| Crystal | Case | Functional | Remark | Result |
|---|---|---|---|---|
| amorphous BN with sp² bonding | one He atom, bottleneck of one cell, ring = 7 B + 7 N, d(bottleneck center–nearest atom) = 2.01 Å in the unperturbed host, guest–host d$_{min}$ = 2.16 Å for He···N | PBE0-D3(BJ) on r²SCAN+rVV10 geometries | not checked against measurements; the glass is a bond-switching model | activation energy for permeation, from the gas phase to the top of the easiest path through the glass 1.01 eV; activation energy for diffusion, from the most stable site to the top of the easiest path through the glass 1.07 eV |
| low-density amorphous SiO$_{2}$ network | one H2O molecule, diffusion bottleneck in a single cell, its center 3.04 Å from the closest atom of the guest-free glass, closest contact d(H–O) = 2.51 Å | r²SCAN+rVV10 | not checked against measurements; the glass is a bond-switching model; one of the path's saddles is unconfirmed, so the barrier may be too low; a lower path may be missing | activation energy for permeation, from the gas phase to the top of the easiest path through the glass -0.28 eV; activation energy for diffusion, from the most stable site to the top of the easiest path through the glass 0.28 eV; zero-point energy correction to the permeation barrier 0.04 eV |
| Si$_{30}$C$_{10}$O$_{55}$H$_{30}$ model of organosilicate glass (SiCOH) with a methyl-to-silicon ratio of 1:3 | one CO molecule, diffusion bottleneck in a single cell, its center 1.69 Å from the closest atom of the guest-free glass, closest contact d(O–H) = 2.41 Å | PBE0-D3(BJ) on r²SCAN+rVV10 geometries | not checked against measurements; the glass is a bond-switching model | activation energy for permeation, from the gas phase to the top of the easiest path through the glass 0.45 eV |
| Al$_{2}$O$_{3}$ (amorphous) | one He atom, bottleneck of one cell, ring = 6 Al + 6 O, d(bottleneck center–nearest atom) = 1.7 Å in the unperturbed host, guest–host d$_{min}$ = 2.06 Å for He···O | r²SCAN on r²SCAN+rVV10 geometries | not checked against measurements; a learned potential made the glass | activation energy for permeation, from the gas phase to the top of the easiest path through the glass 1.44 eV; activation energy for diffusion, from the most stable site to the top of the easiest path through the glass 1.16 eV |
| phosphosilicate glass with one P to eight Si (modelled as Si32P4O74) | one CO molecule, at one cell's bottleneck, centred 2.24 Å from the nearest atom of the undisturbed glass, closest contact C to O 2.58 Å | r²SCAN+rVV10 | not checked against measurements; the glass is a bond-switching model; what the saddle joins is unconfirmed; the top is approximate, as no saddle converged | activation energy for permeation, from the gas phase to the top of the easiest path through the glass 0.71 eV; activation energy for diffusion, from the most stable site to the top of the easiest path through the glass 0.99 eV; zero-point energy correction to the permeation barrier 0.06 eV |
| porous carbon-doped oxide (SiCOH) with a methyl-to-silicon ratio of 2:3 (Si$_{27}$C$_{18}$O$_{45}$H$_{54}$ supercell) | one CH4 molecule | r²SCAN+rVV10 | not checked against measurements; the glass is a bond-switching model; in some cells a lower path may be missing, or the top is approximate, as no saddle converged, or one of the path's saddles is unconfirmed, so the barrier may be too low, or the gas only turns or shifts at the saddle, or what the saddle joins is unconfirmed | gas permeation barrier, taken as the maximum insertion energy along the easiest path through the glass with respect to the free gas (median of 5 supercells) -0.14 eV; ZPE-corrected permeation barrier (highest point on the lowest-barrier path through the glass, relative to the free gas, median of 5 cells) -0.10 eV; diffusion energy barrier ΔE$_{diff}$ (top of the easiest pathway through the glass, with the lowest-energy site as zero), median value for 5 cells 0.11 eV; ZPVE-corrected diffusion energy barrier (top of the easiest percolation path through the glass, lowest-energy site taken as zero, median over 5 cells) 0.12 eV |
| amorphous hydrogenated silicon carbonitride (a-SiCN:H) containing 39 at.% hydrogen (Si$_{36}$N$_{22}$C$_{28}$H$_{54}$ model) | one HF molecule, at the bottleneck in one periodic cell, closest contact 1.86 Å between H of the gas and H of the glass, opening centred 2.02 Å from the nearest atom of the undisturbed structure | r²SCAN on r²SCAN+rVV10 geometries | not checked against measurements; the glass is a bond-switching model; for the intact gas, which may also react with the glass; a lower path may be missing | activation energy for permeation, from the gas phase to the top of the easiest path through the glass -0.08 eV; activation energy for diffusion, from the most stable site to the top of the easiest path through the glass 0.51 eV |
| HfAl$_{2}$O$_{5}$ (amorphous) | one H2O molecule, diffusion bottleneck in a single cell, its center 1.73 Å from the closest atom of the guest-free glass, closest contact d(H–O) = 1.30 Å | PBE0-D3(BJ) on r²SCAN+rVV10 geometries | not checked against measurements; a learned potential made the glass; for the intact gas, which may also react with the glass | activation energy for permeation, from the gas phase to the top of the easiest path through the glass 1.36 eV |
| amorphous silicon oxyfluoride (SiOF) whose F atomic fraction is 7% (represented by Si$_{36}$F$_{8}$O$_{68}$) | one NH3 molecule, bottleneck of one cell, ring = 8 Si + 8 O, d(bottleneck center–nearest atom) = 1.71 Å in the unperturbed host, guest–host d$_{min}$ = 2.15 Å for H···O | r²SCAN on r²SCAN+rVV10 geometries | not checked against measurements; the glass is a bond-switching model; a lower path may be missing | activation energy for permeation, from the gas phase to the top of the easiest path through the glass 0.70 eV; activation energy for diffusion, from the most stable site to the top of the easiest path through the glass 1.09 eV |
| amorphous SiOCN with 11% H (modelled as Si40O40N18C10H14) | one NO molecule, at one cell's bottleneck, in a ring of 8 Si, 1 C, 2 N and 5 O atoms, centred 2.2 Å from the nearest atom of the undisturbed glass, closest contact O to H 2.24 Å | r²SCAN on r²SCAN+rVV10 geometries | not checked against measurements; the glass is a bond-switching model; the search can miss sites where the gas takes an electron or reacts; the top is approximate, as no saddle converged | activation energy for permeation, from the gas phase to the top of the easiest path through the glass 0.27 eV; activation energy for diffusion, from the most stable site to the top of the easiest path through the glass 0.38 eV |
| amorphous SiOₓ with x = 1.75 (modelled as Si40O70) | one H2 molecule | r²SCAN on r²SCAN+rVV10 geometries | not checked against measurements; the glass is a bond-switching model | gas permeation barrier, taken as the maximum insertion energy along the easiest path through the glass with respect to the free gas (median of 5 supercells) 0.47 eV; diffusion energy barrier ΔE$_{diff}$ (top of the easiest pathway through the glass, with the lowest-energy site as zero), median value for 5 cells 0.52 eV |
| Si$_{4}$O$_{5}$N$_{2}$ (amorphous) | one H2O molecule, at one cell's bottleneck, in a ring of 9 Si, 2 N and 7 O atoms, centred 2.12 Å from the nearest atom of the undisturbed glass, closest contact O to Si 2.03 Å | PBE0-D3(BJ) on r²SCAN+rVV10 geometries | not checked against measurements; a learned potential made the glass; for the intact gas, which may also react with the glass; a lower path may be missing; the top is approximate, as no saddle converged | activation energy for permeation, from the gas phase to the top of the easiest path through the glass 0.15 eV; activation energy for diffusion, from the most stable site to the top of the easiest path through the glass 1.24 eV |
| hydrogen-free a-SiOC containing 9 at.% carbon (Si$_{42}$C$_{10}$O$_{64}$ cell) | one N2 molecule, at the migration bottleneck of one glass model, inside a ring with 10 Si, 1 C and 9 O members, centred 2.35 Å from the nearest atom before gas insertion, tightest contact 2.56 Å from guest N to host O | r²SCAN+rVV10 | not checked against measurements; the glass is a bond-switching model; for the intact gas, which may also react with the glass | activation energy for permeation, from the gas phase to the top of the easiest path through the glass 0.61 eV; activation energy for diffusion, from the most stable site to the top of the easiest path through the glass 0.92 eV; zero-point energy correction to the permeation barrier 0.05 eV |
| amorphous SiO$_{2}$ (OH/Si = 1/6, modeled as Si$_{36}$O$_{75}$H$_{6}$) | one N2 molecule, in one cell's bottleneck window, ringed by 7 silicon and 7 oxygen atoms, centered 2.06 Å from the nearest atom of the unperturbed matrix, closest approach 2.26 Å between nitrogen and hydrogen | rev-vdW-DF2 on r²SCAN+rVV10 geometries | not checked against measurements; the glass is a bond-switching model | activation energy for permeation, from the gas phase to the top of the easiest path through the glass 1.54 eV; activation energy for diffusion, from the most stable site to the top of the easiest path through the glass 1.82 eV |
| amorphous organosilica (SiCOH) with a quarter of its siloxane linkages replaced by Si-CH$_{2}$-Si (represented by Si$_{32}$C$_{16}$O$_{48}$H$_{32}$) | one Xe atom | r²SCAN+rVV10 | not checked against measurements; the glass is a bond-switching model | gas permeation barrier, taken as the maximum insertion energy along the easiest path through the glass with respect to the free gas (median of 5 supercells) 1.41 eV; ZPE-corrected permeation barrier (highest point on the lowest-barrier path through the glass, relative to the free gas, median of 5 cells) 1.43 eV; diffusion energy barrier ΔE$_{diff}$ (top of the easiest pathway through the glass, with the lowest-energy site as zero), median value for 5 cells 1.61 eV; ZPVE-corrected diffusion energy barrier (top of the easiest percolation path through the glass, lowest-energy site taken as zero, median over 5 cells) 1.62 eV |
| amorphous Si2N2O | one H2 molecule, at one cell's bottleneck, in a ring of 5 Si, 3 N and 2 O atoms, centred 1.5 Å from the nearest atom of the undisturbed glass, closest contact H to O 1.89 Å | rev-vdW-DF2 on r²SCAN+rVV10 geometries | not checked against measurements; a learned potential made the glass | activation energy for permeation, from the gas phase to the top of the easiest path through the glass 1.93 eV; activation energy for diffusion, from the most stable site to the top of the easiest path through the glass 1.98 eV |